According to DFT-r2SCAN, Hf3Pd2Cu (P4/mmm) has a states at the Fermi level per eV per atom of its element (Hf 5d) of 1.28, a states at the Fermi level per eV per atom of its element (Pd 4d) of 0.31 and a states at the Fermi level per eV per atom of its element (Cu 3d) of 0.21.

At the DFT-r2SCAN level, La2Au4InGe3 (P-4m2) shows a states at the Fermi level per eV per atom of its element (Ge 4p) of 0.35.

At the DFT-r2SCAN level, LaAuZnAl2 (I-4m2) shows a states at the Fermi level per eV per atom of its element (La 5d) of 0.68, a states at the Fermi level per eV per atom of its element (La 4f) of 0.076, a states at the Fermi level per eV per atom of its element (Au 5d) of 0.081, a states at the Fermi level per eV per atom of its element (Zn 3d) of 0.011 and a states at the Fermi level per eV per atom of its element (Al 3p) of 0.32.

At the DFT-r2SCAN level, Mg3PtAl3Si2 (P-62m) shows a states at the Fermi level per eV per atom of its element (Pt 5d) of 0.044, a states at the Fermi level per eV per atom of its element (Al 3p) of 0.19 and a states at the Fermi level per eV per atom of its element (Si 3p) of 0.36.

At the DFT-r2SCAN level, La2CrPd3As4 (P-4m2) shows a states at the Fermi level per eV per atom of its element (La 5d) of 0.29, a states at the Fermi level per eV per atom of its element (La 4f) of 0.084, a states at the Fermi level per eV per atom of its element (Cr 3d) of 0.51, a states at the Fermi level per eV per atom of its element (Pd 4d) of 0.25, a states at the Fermi level per eV per atom of its element (As 4s) of 0.033 and a states at the Fermi level per eV per atom of its element (As 4p) of 0.29.

According to DFT-r2SCAN, Fe2Pt2Cu3 (C2/m) has a states at the Fermi level per eV per atom of its element (Fe 3d) of 0.65, a states at the Fermi level per eV per atom of its element (Pt 5d) of 0.33 and a states at the Fermi level per eV per atom of its element (Cu 3d) of 0.12.

According to DFT-r2SCAN, Zr3RuS6 (R-3) has a states at the Fermi level per eV per atom of its element (Zr 4d) of 0.86, a states at the Fermi level per eV per atom of its element (Ru 4d) of 0.90 and a states at the Fermi level per eV per atom of its element (S 3p) of 0.10.

At the DFT-r2SCAN level, Pt2TlSn (Pmmn) shows a states at the Fermi level per eV per atom of its element (Pt 5d) of 0.20, a states at the Fermi level per eV per atom of its element (Tl 6s) of 0.081, a states at the Fermi level per eV per atom of its element (Tl 6p) of 0.35, a states at the Fermi level per eV per atom of its element (Sn 5s) of 0.072 and a states at the Fermi level per eV per atom of its element (Sn 5p) of 0.39.

At the r2SCAN+rVV10 level, Ca6IrTe2 (P-62m) shows a states at the Fermi level per eV per atom of its element (Ca 3d) of 0.25, a states at the Fermi level per eV per atom of its element (Ir 5d) of 0.042, a states at the Fermi level per eV per atom of its element (Te 5s) of 0.011 and a states at the Fermi level per eV per atom of its element (Te 5p) of 0.030.

According to DFT-r2SCAN, La8Zn2Al (C2/m) has a states at the Fermi level per eV per atom of its element (La 5d) of 0.95, a states at the Fermi level per eV per atom of its element (La 4f) of 0.12, a states at the Fermi level per eV per atom of its element (Zn 3d) of 0.011 and a states at the Fermi level per eV per atom of its element (Al 3p) of 0.51.

At the DFT-r2SCAN level, Pd5Zn (R32) shows a states at the Fermi level per eV per atom of its element (Pd 4d) of 1.52 and a states at the Fermi level per eV per atom of its element (Zn 3d) of 0.011.

At the DFT-r2SCAN level, FeNi6Zn5 (Cmmm) shows a states at the Fermi level per eV per atom of its element (Fe 3d) of 0.67, a states at the Fermi level per eV per atom of its element (Ni 3d) of 0.35 and a states at the Fermi level per eV per atom of its element (Zn 3d) of 0.010.